With TM, we obtain for V_Te^× (site 3 of 3) in Pb4 Se2 Sn1 Te3 (Imm2) (30 atoms per supercell, pure elements as reference) (remark: doubtful: it includes the strain energy of another functional's geometry) a defect formation energy of 2.18 eV.

Calculations on V_Zr^× in In1 Ir2 Zr1 (P4/mmm) (32 atoms per supercell, pure elements as reference) with r2SCAN yield a defect formation energy of 2.86 eV.